| crystal | system | method | remark | in-plane stress σ along the 3.14 Å cell vector (bulk reference at the same strain, + tensile, − compressive) [GPa] | yy component of the bulk stress tensor at equal strain (x along the 3.14 Å cell vector, z along the film normal, positive for tension) [GPa] | absolute in-plane shear stress of the equally strained bulk along the 3.14 Å lattice vector [GPa] | surface excess stress parallel to the cell edge of length 3.14 Å (positive values indicate tension) [N/m] | diagonal component of the surface stress tensor perpendicular to the 3.14 Å lattice vector (tension taken as positive) [N/m] | absolute shear surface stress along the 3.14 Å lattice vector [N/m] |
|---|---|---|---|---|---|---|---|---|---|
| isolated slab of 4 cation layers cleaved from bulk rutile SnO₂ (P42/mnm) along the (110) plane | under -2% biaxial strain, clean surfaces | r²SCAN+rVV10 | not checked against measurements | -11.80 | -12.95 | 0.01 | 4.24 | 2.15 | 0.00 |